low-density amorphous InGaZnO4 (5.53 g/cm³), In atom (bonded to 5 O; 3.59 Å from the defect) at interstitial H (charge -1; as a hydroxyl; nearest metals Zn at 2.4 Å, Zn at 2.5 Å, Zn at 2.7 Å, In at 3.2 Å and Ga at 3.3 Å) by LAK on r2SCAN geometries (remark: such values missed their lab check, which had only other elements; a learned potential made the glass; it may ionize in a larger cell; metals trap two of the electrons, and in HSE06 such forms are almost never as stable as charge +1; includes a lasting rearrangement of the glass) -> quadrupole coupling constant C_Q of ¹¹⁵In 194 MHz